DFT results

r²SCAN-D4/SMD//B3LYP-D4 run on breaking of the Si-N bond by F⁻(aq) in silicon nitride modeled as the cluster Si(NH2)F2-N(SiH3)2, associative alternative to the lowest reaction path identified, at 1 M etchant with 3 more explicit waters (remark: this method missed its lab check; ωB97M-V's Si-N barriers are far below those from measured etch rates) finished: Gibbs energy of activation at 25 °C taken as the largest increase from the reactants or any preceding minimum = 62.0 kJ/mol